Computed values

Within HSE06, hexagonal WSi$_{2}$P$_{4}$ in #194 is found to have a calculated VBM–CBM gap of 0.76 eV.
hexagonal Ba$_{4}$Ti$_{3}$SnO$_{12}$ in #186 was studied in HSE06, where its calculated minimum direct band gap equals 3.92 eV and its calculated energy gap including spin-orbit interaction equals 3.92 eV.